Task: estimate the SevenNet-l3i5 (machine-learned potential) result for a substitutional Li impurity at the Ti site (15-fold site) in hexagonal pentatitanium trisilicide (1 out of 20).
Answer: substitution energy 1.61 eV

Q: What does DFT-PBEsol give for a substitutional Co impurity at the Ni site (site 3 of 3) in Pt$_{4}$PdNi$_{3}$Ge$_{8}$ [Cm] (1 out of 6)?
A: The substitution energy is -0.03 eV.

Q: What does DFT-r2SCAN give for a substitutional W impurity at the Ca site in infinite-layer CaCuO$_{2}$ (1 out of 8)?
A: The substitution energy is 4.51 eV.

Q: What does optB86b-vdW give for a substitutional Nb impurity at the Cu site in β-CuCNS [P6$_{3}$mc] (1 out of 8) (remark: doubtful: it includes the strain energy of another functional's geometry)?
A: The substitution energy is 2.58 eV.

Q: What does mBEEF give for Ag substituting for In in wurtzite InN [P63mc] (1 in 18) (remark: doubtful: it includes the strain energy of another functional's geometry)?
A: The substitution energy is 4.27 eV.

Q: What does HSE06+D3(BJ) give for Se substituting for Te in ZnSb2Te [R3m] (1 in 7)?
A: The substitution energy is -0.47 eV.

Task: estimate the r²SCAN+rVV10 result for a substitutional In impurity at the Zn site in FrZnAs [P$\bar{6}$m2] (1 out of 12).
Answer: substitution energy 0.81 eV

Task: estimate the revTPSS result for a substitutional Cl impurity at the Br site in cesium hexafluorobromate (CsBrF$_{6}$) [R$\bar{3}$m] (1 out of 4) (remark: doubtful: it includes the strain energy of another functional's geometry).
Answer: substitution energy 2.51 eV

Q: What does DFT-PBEsol give for a substitutional Ge impurity at the B site in potassium metaborate (KBO$_{2}$) [R$\bar{3}$c] (1 out of 12)?
A: The substitution energy is 4.27 eV.

Q: What does DFT-r2SCAN give for Nb substituting for Fe in FeGa3 [P42/mnm] (1 in 8) (remark: doubtful)?
A: The substitution energy is 1.33 eV.

Task: estimate the DFT-PBEsol result for a substitutional Cd impurity at the vanadium site in lanthanum vanadate (LaVO$_{4}$) [P2$_{1}$/c] (1 out of 4).
Answer: substitution energy 11.35 eV

Task: estimate the r²SCAN+D3(BJ) result for a substitutional Bi impurity at the Nb site in TaNbMo$_{2}$S$_{8}$ [Pmm2] (1 out of 4).
Answer: substitution energy 4.83 eV

Q: What does DFT-HSE06 give for a substitutional La impurity at the W site in wolframite-type magnesium tungstate [P2/c] (1 out of 8) (remark: doubtful: two programs disagree under PBEsol)?
A: The substitution energy is 5.25 eV.

Task: estimate the PET-OMat-S (machine-learned potential) result for a substitutional Sn impurity at the Cd site in Ba$_{2}$Cd [I4/mmm] (1 out of 9).
Answer: substitution energy -0.83 eV

Task: estimate the DFT-HSE06 result for a substitutional Bi impurity at the Ge site (5-fold site) in Y$_{2}$TaPt$_{4}$Ge$_{3}$ [C222] (1 out of 9).
Answer: substitution energy 1.48 eV

Q: What does DFT-r2SCAN give for a substitutional Mo impurity at the Cr site in Sc$_{2}$CrIr$_{5}$B$_{2}$ [P4/mbm] (1 out of 4)?
A: The substitution energy is 0.56 eV.

Q: What does DFT-r2SCAN give for a substitutional Cu impurity at the Zn site in La$_{2}$Rh$_{3}$Zn [R$\bar{3}$m] (1 out of 4)?
A: The substitution energy is 0.65 eV.

Q: What does rev-vdW-DF2 give for a substitutional Ir impurity at the W site in WAl$_{12}$ [Im$\bar{3}$] (1 out of 4) (remark: doubtful: it includes the strain energy of another functional's geometry)?
A: The substitution energy is -1.54 eV.

Task: estimate the DFT-r2SCAN result for a substitutional Cu impurity at the Ni site (next to 8 Ni and 5 Si) in IrNi$_{3}$Si$_{2}$ [Pmc2$_{1}$] (1 out of 12).
Answer: substitution energy 0.61 eV

Task: estimate the DFT-r2SCAN result for a substitutional Ba impurity at the La site in fergusonite lanthanum niobate [C2/c] (1 out of 4).
Answer: substitution energy 4.87 eV

Q: What does DFT (LDA) give for a substitutional Sn impurity at the Sb site (site 3 of 3) in Ga$_{7}$AsSb$_{6}$ [Imm2] (1 out of 12) (remark: doubtful: it includes the strain energy of another functional's geometry)?
A: The substitution energy is 0.61 eV.

Task: estimate the N12 result for Zn substituting for Ta in double perovskite Sr2AlTaO6 [Fm-3m] (1 in 4) (remark: doubtful: it includes the strain energy of another functional's geometry).
Answer: substitution energy 10.99 eV

Q: What does DFT-HSE06 give for a substitutional Pb impurity at the Ti site (site 4 of 4) in HfTi$_{4}$NbN$_{6}$ [Pm] (1 out of 8)?
A: The substitution energy is 8.51 eV.

Q: What does r²SCAN+rVV10 give for a substitutional S impurity at the N site in TiWN [I4$_{1}$md] (1 out of 10)?
A: The substitution energy is 2.88 eV.

Q: What does optB86b-vdW give for a substitutional In impurity at the Si site in Zn$_{2}$SnSiP$_{4}$ [I$\bar{4}$] (1 out of 5) (remark: doubtful: it includes the strain energy of another functional's geometry)?
A: The substitution energy is 1.04 eV.

Task: estimate the BEEF-vdW result for a substitutional Ge impurity at the Ga site in Ba$_{2}$Pt$_{3}$Ga [Pmm2] (1 out of 4) (remark: doubtful: it includes the strain energy of another functional's geometry).
Answer: substitution energy 0.07 eV

Q: What does r²SCAN+SOC give for a substitutional Se impurity at the N site (site 1 of 2) in gamma-Nb$_{4}$N$_{3}$ (1 out of 15) (remark: doubtful: it includes the strain energy of another functional's geometry)?
A: The substitution energy is 4.13 eV.

Q: What does MACE-MPA-0 (machine-learned potential) give for a substitutional Ca impurity at the Ti site in B11 TiAu (1 out of 16)?
A: The substitution energy is 1.48 eV.

Task: estimate the r²SCAN+rVV10+SOC result for a substitutional Cu impurity at the Sn site in rock-salt tin monoselenide [Fm$\bar{3}$m] (1 out of 16) (remark: doubtful: the cells may differ in a second way, such as a distortion that only some of them made, so their differences needn't come from the stated change).
Answer: substitution energy 0.73 eV

Q: What does PET-OMat-S (machine-learned potential) give for a substitutional Sb impurity at the Ge site (site 2 of 3) in Sr$_{2}$Pd$_{3}$InGe$_{4}$ [C222] (1 out of 12)?
A: The substitution energy is -0.07 eV.

Task: estimate the DFT-PBEsol result for a substitutional Ga impurity at the Sn site in ordered Sn$_{0.25}$Ge$_{0.75}$ [I$\bar{4}$2d] (1 out of 8).
Answer: substitution energy 0.00 eV

Q: What does DFT-HSE06 give for a substitutional Ta impurity at the Sc site (4-fold site) in Sc$_{5}$Si$_{2}$Sb [Fmmm] (1 out of 20)?
A: The substitution energy is 0.47 eV.